Calculated properties

polar orthorhombic Hf0.5Zr0.5O2 whose cation sites are 3.12% La and 3.12% Al, with 1.56% of the O sites vacant to compensate, 0 GPa, one Hf15Zr15LaAlO63 quasirandom supercell, spatially uniform +P to −P switching, tetragonal pathway / DFT (PBEsol) (remark: not checked against measurements; the tetragonal structure is distorted) / switching barrier 42.1 meV per formula unit / energy of the reversed state relative to the start, with the dopants left in place 20.6 meV per formula unit / spontaneous polarization (half the charge switched along c) 48.1 μC/cm²
ZrO2:Fe (Pca2₁, 12.5% cation-site substitution, 3.12% of O sites vacant for charge balance), zero external stress, one special quasi-random Zr28Fe4O62 cell, domain-wall-free switching with interchange of the spacer and polar layers / DFT (PBEsol) (remark: not checked against measurements) / switching barrier 57.1 meV per formula unit / energy of the reversed state relative to the start, with the dopants left in place 46.2 meV per formula unit / spontaneous polarization (half the charge switched along c) 43.8 μC/cm²
HfO2:Sr (Pca2₁, 3.12% cation-site substitution, 1.56% of O sites vacant for charge balance), (001) film, biaxial strain ε = 0%, one Hf31SrO63 quasirandom cell, lowest-lying unconstrained +P to −P path found, 32 f.u. / DFT (PBEsol) (remark: not checked against measurements) / switching barrier 34.0 meV per formula unit
HfO2:Mn (Pca2₁, 3.12% cation-site substitution, 1.56% of O sites vacant for charge balance), stress-free, single Hf31MnO63 special quasirandom structure, lowest-barrier path found without constraints for polarization reversal in 32 formula units / r2SCAN meta-GGA (remark: not checked against measurements) / switching barrier 59.2 meV per formula unit